DFT results

crystal & space group & system & functional & remark & defect formation energy [eV] \\
\hline
ScGe$_{2}$SbTe$_{5}$ & P3m1, #156 & V$_\text{Te}$ (q = 0) defect (next to 3 Ge), 36-atom cell, from the pure elements & rVV10 & - & 2.06 \\
MgCdZnO3 & P3m1 & neutral Zn-on-Mg antisite (site 2 of 2), 36-atom cell, from the pure elements & MACE-MPA-0+D3(BJ) (machine-learned potential) & - & 2.50 \\
LaBiAl$_{2}$O$_{6}$ & I$\bar{4}$2m, #121 & V$_\text{Al}$ (q = 0) defect, 40-atom cell, from the pure elements & PBE+D3(BJ) & doubtful: it includes the strain energy of another functional's geometry & 12.26 \\
Ge$_{7}$Si & Pmn2$_{1}$, #31 & V$_\text{Ge}$ (q = 0) defect (site 6 of 7), 32-atom cell, Ge-rich & SevenNet-0 (machine-learned potential) & - & 1.16 \\
BeTa2 & I4/mcm & neutral Be-on-Ta antisite, 24-atom cell, Ta-rich & DFT (PBE) & doubtful: it includes the strain energy of another functional's geometry & 2.02 \\
Be$_{4}$ReGa & F$\bar{4}$3m, #216 & C$_\text{i}$ (q = 0) defect, 24-atom cell, from the pure elements & MACE-MPA-0 (machine-learned potential) & - & 1.56 \\
MnP-type PdSi & Pnma & neutral Pd vacancy, 32-atom cell, Pd-rich & SevenNet-l3i5 (machine-learned potential) & - & 2.02 \\
Pt$_{2}$SSe$_{3}$ & P$\bar{3}$m1, #164 & S$_\text{i}$ (q = 0) defect, 36-atom cell, from the pure elements & DFT (PBE) & doubtful: it includes the strain energy of another functional's geometry & 2.39 \\